First-principles data

TiRhCoGe (space group R3m), -0.8% biaxial strain in the (0001) plane; DFT (PBEsol); lattice parameter a: 4.173 Å; lattice parameter c: 10.34 Å; ρ: 9.019 g/cc; mean NN distance: 2.556 Å; minimum first-shell distance around Co: 2.552 Å; longest Co bond length in the first coordination shell: 2.605 Å
Mo3S4Te2 (space group P3m1), -1% biaxial strain in the (0001) plane; PET-OMat-S+D3(BJ) (machine-learned potential); E_strain: 3.051 meV/atom; average in-plane normal stress (+ tensile, − compressive): -2.464 GPa